Calculated properties

[r2SCAN+rVV10] hydroxylated monoclinic HfO2(-111), with 2.3 terminal OH, 2.3 bridging OH and 2.3 H2O per nm², N atom (in C6H18N3Zr; bonded to 2 C and Zr; one of 2 alike) of the adsorbed product of the step O-H* + Zr(NMe2)4 → O-Zr(NMe2)3* + HNMe2, coverage 0.76 per nm² (remark: the product may have lower forms): bond length N-C = 1.45 Å, bond length N-Zr = 2.09 Å, height above the adsorbate-free surface's top heavy atom = 2.6 Å
[r2SCAN+rVV10] adsorbate-free W (110) facet, N atom (in C12H30MoN4; bonded to C and Mo, and to W of the surface; one of 2 alike) of reacted Mo(NtBu)2(NMe2)2 (split into C10H24MoN3 (on W) and C2H6N (on W)), coverage 0.67 per nm² (remark: other products may be lower): bond length N-C = 1.48 Å, bond length N-Mo = 2.03 Å, bond length N-W (to the surface) = 1.96 Å, height above the adsorbate-free surface's top heavy atom = 2.3 Å